First-principles data

lithium metaarsenate (space group C2/c), start: r²SCAN, carriers: holes by G₀W₀@r²SCAN, with spin-orbit coupling where it matters, averaged at 300 K, over all directions => mean hole mass by G0W0 4.70 mₑ
Zn<sub>2</sub>Sn<sub>3</sub>O<sub>8</sub> (space group P4<sub>3</sub>32) by G₀W₀@r²SCAN, with spin-orbit coupling where it matters, averaged at 300 K, over all directions => mean hole mass by G0W0 4.23 mₑ
ordered Mg<sub>0.5</sub>Zn<sub>0.5</sub>S (space group I-42d) by G₀W₀@r²SCAN, with spin-orbit coupling where it matters, averaged at 300 K, over all directions => mean hole mass by G0W0 1.201 mₑ
ScAl3N4 (space group Amm2) by G₀W₀@r²SCAN, with spin-orbit coupling where it matters, averaged at 300 K, over all directions => mean hole mass by G0W0 4.49 mₑ
LiCaBi (space group Pnma) by G₀W₀@r²SCAN, with spin-orbit coupling where it matters, averaged at 300 K, over all directions => mean hole mass by G0W0 0.202 mₑ